Computed values

Compound & Symmetry & System & Theory & Mean atomic volume [Å³/atom] \\
\hline
KLaSn2O6 & P4/mmm & +1.5% biaxial strain in the (001) plane & GGA-PBE & 14.2 \\
Zr6TiN7 & R-3m, No. 166 & biaxially strained by +1.5% in the (0001) plane & PET-OMat-S (machine-learned potential) & 12.0 \\
Cu4SbAs & P4mm, No. 99 & [100] axis strained uniaxially by +1% & PET-OMAD-S (machine-learned potential) & 14.9 \\
Pt2GeSi & P2_1, No. 4 & - & GGA-PBE & 16.9 \\